oxygen atom transfer from adsorbed RhO(Me-amd) to the Rh(111) surface leaving adsorbed Rh(Me-amd), Me-amd: N,N'-dimethylacetamidinate by RPBE//rev-vdW-DF2 (remark: this method puts whole depositions too far uphill) -> reaction energy (each species adsorbed separately) -0.09 eV
the reaction cyclo[CH2CH2CH2CH2CH]* → cyclo[CH2CH2CH2CHCH]* + H* on Ru(10-11) by rev-vdW-DF2 (remark: not checked against measurements) -> reaction energy (each species adsorbed separately) -0.64 eV
surface step H₂O* + Br* → HBr* + OH* on the (111) face of molybdenum by r²SCAN+rVV10//rev-vdW-DF2 (remark: not checked against measurements) -> reaction energy (each species adsorbed separately) 1.58 eV
reaction Al(Me-amd)(CH3)2* → Al(CH3)2* + Me-amd* on Cu(111), Me-amd: N,N'-dimethylacetamidinate by rev-vdW-DF2 (remark: this method puts whole depositions too far uphill) -> reaction energy (each species adsorbed separately) 0.60 eV
CH₃(a) → CH₂(a) + H(a) on the Si-terminated (111) face of TiSi₂, Strukturbericht C54 by RPBE//rev-vdW-DF2 (remark: not checked against measurements) -> reaction energy (each species adsorbed separately) 0.55 eV
the reaction SiHCl2* → SiHCl* + Cl* on Si-terminated ZrSi2(021) (axes c < a < b) by RPBE//rev-vdW-DF2 (remark: not checked against measurements) -> reaction energy (each species adsorbed separately) -0.53 eV
bare W(110), reaction MoCl5 → MoCl4* + Cl* at a full inhibitor layer of trimethoxy(phenyl)silane (bound by SiPh(OMe)3 → SiC9H13O3* + ½ H2; 1.3 per nm²), less one molecule per cell,, 1.48 nm² cell by optB88-vdW//r²SCAN+rVV10 (remark: not checked against measurements; other bonds change too) -> reaction energy (from the separated reactants to the adsorbed products) -6.12 eV
Ni(CO)₄(a) → Ni(CO)₃(a) + CO(a) at the Si-terminated NiSi₂(111) surface by rev-vdW-DF2 (remark: this method puts whole depositions too far uphill) -> reaction energy (each species adsorbed separately) -0.16 eV